First-principles data

| crystal | space group | case | theory | result |
|---|---|---|---|---|
| Ag₂Nb₃ | I4/mmm | - | optB88-vdW | E_f 0.10 eV atom⁻¹ |
| Zn₂CdSTe₂ | I-4m2 | +3% uniaxial strain along [001] | PBEsol | atomic volume 26.8 Å^3/atom |